Simulation summary

At the SCAN+rVV10 level, tetragonal CaMg6Y in No. 123 shows a density of states within about 0.2 eV of the Fermi level of 0.682 states/eV per atom.

According to v2-sregTM, tetragonal Mo2Ag2Cu in No. 107 has a density of states within about 0.2 eV of the Fermi level of 0.689 states/eV per atom.

According to PBEsol, hexagonal MgIrP in No. 187 has a density of states within about 0.2 eV of the Fermi level of 0.458 states/eV per atom, a shear modulus (Hill average) of 33.52 GPa, a Young's modulus (Hill average) of 91.97 GPa, an elastic constant C11 of 280.8 GPa, an elastic constant C12 of 216.4 GPa and an elastic constant C13 of 68.56 GPa.

At the r2SCAN level, Lu2TiNbGe2 in P-4m2 shows a density of states within about 0.2 eV of the Fermi level of 0.668 states/eV per atom.

At the PBEsol level, cubic WNi3 in No. 221 shows a density of states within about 0.2 eV of the Fermi level of 1.615 states/eV per atom, a mean Fermi velocity of 1.790 10⁵ m/s, a spin polarisation near the Fermi level of 30.41 %, a shear modulus (Hill average) of 68.36 GPa, a Young's modulus (Hill average) of 188.7 GPa and an elastic constant C11 of 324.3 GPa.

At the HSE06 level, tetragonal Pb3HgSe4 in No. 123 shows a density of states within about 0.2 eV of the Fermi level of 0.050 states/eV per atom.

At the r2SCAN level, hexagonal molybdenum monoarsenide in No. 187 (-2% uniaxial strain along [0001]) shows a density of states within about 0.2 eV of the Fermi level of 0.468 states/eV per atom, a mean Fermi velocity of 5.253 10⁵ m/s, a Drude plasma energy (mean over directions) of 4.892 eV, a Drude plasma energy (in the basal plane) of 4.670 eV, a Drude plasma energy (along c) of 5.310 eV and a resistivity times mean free path, ρλ (mean over directions) of 12.46 10⁻¹⁶ Ω m².

At the LAK level, tetragonal NiPd4Al5 in No. 123 shows a density of states within about 0.2 eV of the Fermi level of 0.317 states/eV per atom.

According to r2SCAN, Ca2AuMg in P4/mmm has a density of states within about 0.2 eV of the Fermi level of 0.768 states/eV per atom and a mean Fermi velocity of 5.124 10⁵ m/s.

According to PBEsol, MoPt2 in Immm (+1.6% biaxial strain in the (100) plane, other dimensions held) has a density of states within about 0.2 eV of the Fermi level of 0.639 states/eV per atom, a mean Fermi velocity of 5.127 10⁵ m/s, an energy relative to the unstrained cell of 16.55 meV/atom and a mean in-plane stress, positive in tension of 10.62 GPa.

At the LDA level, trigonal MoAlGe in No. 153 shows a density of states within about 0.2 eV of the Fermi level of 0.599 states/eV per atom.

At the vdW-DF-cx level, orthorhombic WAlSe4 in No. 65 shows a density of states within about 0.2 eV of the Fermi level of 0.707 states/eV per atom.

At the PBEsol level, SrAuSn in P4/nmm (on the lattice of SrRhSn) (remark: doubtful: the average over energy may be far from the value at the Fermi level itself, and can even change the other way) shows a density of states within about 0.2 eV of the Fermi level of 0.639 states/eV per atom.

At the HSE06 level, tetragonal HfAu4 in No. 87 (+1% uniaxial strain along [001]) shows a density of states within about 0.2 eV of the Fermi level of 0.191 states/eV per atom, an energy relative to the unstrained cell of 0.174 meV/atom and a uniaxial stress, positive in tension of 0.424 GPa.

According to r2SCAN+D3(BJ), monoclinic Nb5Ga in No. 10 (+1.5% uniaxial strain along [100], other dimensions held) has a density of states within about 0.2 eV of the Fermi level of 0.827 states/eV per atom.

According to r2SCAN+rVV10, tetragonal Co2ZrGe2 in No. 139 (+1.6% biaxial strain in the (110) plane) has a density of states within about 0.2 eV of the Fermi level of 0.526 states/eV per atom, an energy relative to the unstrained cell of 8.039 meV/atom and a mean in-plane stress, positive in tension of 5.463 GPa.

At the WC level, tetragonal PdCuGa2 in No. 123 shows a density of states within about 0.2 eV of the Fermi level of 0.233 states/eV per atom and a mean Fermi velocity of 10.80 10⁵ m/s.

At the v2-sregTM level, tetragonal BaMgZn in No. 129 (on the lattice of BaMgAu) (remark: doubtful: the average over energy may be far from the value at the Fermi level itself, and can even change the other way) shows a density of states within about 0.2 eV of the Fermi level of 0.756 states/eV per atom.

According to PBEsol, orthorhombic MoHfTaC3 in No. 44 has a density of states within about 0.2 eV of the Fermi level of 0.378 states/eV per atom, a shear modulus (Hill average) of 205.7 GPa, a Young's modulus (Hill average) of 506.7 GPa, a Drude plasma energy (mean over directions) of 5.666 eV, a resistivity times mean free path, ρλ (mean over directions) of 9.430 10⁻¹⁶ Ω m² and a Poisson's ratio (Hill average) of 0.232.

According to HSE06+D3(BJ), hexagonal HgP2 in No. 194 (at 8 GPa) (remark: doubtful: it relaxed to a cell whose proportions differ from the given one's by over 8%) has a density of states within about 0.2 eV of the Fermi level of 0.227 states/eV per atom.

At the r2SCAN+D3(BJ)-ATM level, trigonal Ta2NbTi3C3 in No. 156 (on the lattice of Ta2NbMo3C3) shows a density of states within about 0.2 eV of the Fermi level of 0.897 states/eV per atom.

According to optB88-vdW, CaCo2SiSb in I4mm has a density of states within about 0.2 eV of the Fermi level of 0.634 states/eV per atom.

According to LDA, cubic NiCu3 in No. 221 (on the lattice of PtCu3) has a density of states within about 0.2 eV of the Fermi level of 0.650 states/eV per atom, a mean Fermi velocity of 4.076 10⁵ m/s and a largest spin moment on one atom of 0.000 μB.

According to OFR2, YRhPtZn in F-43m has a density of states within about 0.2 eV of the Fermi level of 0.513 states/eV per atom and a mean Fermi velocity of 4.323 10⁵ m/s.